- monoclinic Cs₂Ag₂HfSe₂S₂ (C2): rSCAN (remark: doubtful: it includes the strain energy of another functional's geometry) mixing energy relative to Cs₂Ag₂HfSe₄ and Cs₂Ag₂HfS₄ in the C222 structure 1.221 meV atom⁻¹